- B2PSb [I-42d], in the B2PAs lattice: HSE06 hybrid DFT theoretical min. direct gap 1.513 eV
- Sr6S5 [C2/m], in the Ca6S5 lattice: HISS theoretical min. direct gap 0.561 eV
- TiSiC2 [R3m]: DD-RSH-CAM theoretical min. direct gap 2.155 eV
- Zn3WN4 [I-42m], -3% biaxial strain in the (100) plane: TASK theoretical min. direct gap 2.959 eV
- Na3TeF [Pm-3m], under biaxial strain of -0.8% in the (001) plane: HSE06 hybrid DFT theoretical min. direct gap 3.458 eV, strain-induced change in total energy 0.577 meV per atom, mean in-plane stress σ∥ (positive = tensile) -0.569 GPa
- AlB2N3 [P-4m2], under biaxial strain of +1.5% in the (001) plane: OFR2 theoretical min. direct gap 3.282 eV
- Mg3CdS4 [R-3m], in the Mg3ZnS4 lattice: optPBE-vdW theoretical min. direct gap 2.319 eV
- InTaO4 [I41md]: r2SCAN meta-GGA theoretical min. direct gap 3.303 eV
- H4GeNCl3 [R3]: vdW-DF2 theoretical min. direct gap 2.756 eV
- InAlN2 [P3m1], under uniaxial strain of +0.75% in the [0001] direction: TASK theoretical min. direct gap 1.435 eV; vs measured: Al0.5In0.5N (alloy, wurtzite, P63mc): optical gap = 2.56 eV (film, sputtered on sapphire, degenerate n-type 10^20-10^21 cm-3, Burstein-Moss shifted)
- Hf2SnS2Se4 [P3m1]: HISS theoretical min. direct gap 2.375 eV
- CoAg3C6As6 [P-31m]: HSE06 hybrid DFT theoretical min. direct gap 2.014 eV